Calculated properties

compound & symmetry & case & functional & remark & result \\
\hline
an adlayer of CN on Al/Cu-terminated θ-CuAl2(101) & - & 1.41 nm² cell & r²SCAN+rVV10//rev-vdW-DF2 & not checked against measurements; the surface itself rearranges & average formation energy ΔE_form per adsorbed species at 4.3 adsorbates/nm², with gaseous CH4, NH3 and H2 as references 2.54 eV \\
sapphire (aluminium oxide) & - & Si–Ge complex (Si_Al–Ge_Al), charge +1, spin 1/2, about C1 symmetry, nucleus: Si with 6 O at 1.73 to 1.88 Å, part of the defect, 3.69 Å from the atom with the most spin & DD-PBE0 on HSE06 geometries & this charge is never the stable one; the isotropic part lacks core polarization & isotropic hyperfine interaction with the ²⁹Si nucleus -14.1 MHz; anisotropic part b of the silicon-29 hyperfine interaction (where A∥ = a + 2b) -0.78 MHz \\
gaseous ZrF4(NCMe) & - & name: (acetonitrile)tetrafluorozirconium & r²SCAN-D4//ωB97X-D3(BJ) & not checked against measurements & vertical detachment energy (VDE) of the structurally rearranged anion 3.11 eV \\
hexagonal gallium(III) nitride & - & Pt dopant on a Ga site, charge +1, spin 1, about Cs symmetry, nucleus: N with 3 Ga at 1.94 to 1.99 Å and 1 Pt at 2.03 Å, 2.03 Å from the atom with the most spin, mean of 2 alike & PBEsol on HSE06 geometries & the ground state is unsure & ¹⁴N Fermi contact hyperfine constant 7.99 MHz; nitrogen-14 anisotropic hyperfine parameter (A∥ − a)/2 3.83 MHz; ¹⁴N nuclear quadrupole coupling constant 1.77 MHz; Voronoi spin population of the atom 0.229 electrons \\
a-In–Ga–Zn–O with cation ratio In:Ga:Zn = 1:4:1 & - & In atom (bonded to 4 O; 3.34 Å from the defect) at an O vacancy (charge +2; the missing O was bonded to 3 Ga; nearest metals Ga at 2.3 Å, Ga at 2.3 Å, Ga at 2.9 Å, Zn at 3.0 Å and Ga at 3.0 Å) & r²SCAN & not checked against measurements; a learned potential made the glass; includes a lasting rearrangement of the glass; without the cell's charged background, about 0.2 eV higher per unit of positive charge; with the core hole its sign may differ & initial-state In 1s binding energy relative to the average for indium in the defect-free film 0.29 eV; initial-state contribution to the In 1s binding energy shift, referenced to the same atom with no defect present -0.12 eV \\
3C-carborundum & F-43m & B dopant on a C site, net spin 2 μB at charge +1 and 1 μB at charge 0 & HISS & this method missed its lab check & (+/0) CTL above the VBM 0.33 eV; (+/0) CTL below the CBM 2.42 eV \\
Al(EtCp)Cl2 adsorbed on Al-terminated NiAl(100) & - & - & RPBE//rev-vdW-DF2 & the same calculation in rev-vdW-DF2 missed its lab check; an adsorbate's ring lies on the surface, and has nearly left its metal & ΔE_ads (negative for stable adsorption) -1.61 eV; formation energy relative to Al(s), CH4(g), HCl(g) and H2(g) 4.30 eV \\
2×1-reconstructed Ge(001), otherwise H-terminated & - & reaction B2H6(g) → BH3* + BH3(g) (dissociative adsorption; one BH3 stays on the Ge atom) at the two atoms of one dimer (bare Ge and bare P), 2.56 nm² cell & HSE06-D3(BJ)//r²SCAN+rVV10 & not checked against measurements & adsorption energy before reaction, E(adsorbed) − E(separated) -0.32 eV; energy change on going from the separated reactants to the separated products 1.34 eV; reaction energy from separated reactants to separated products, best site found 0.68 eV \\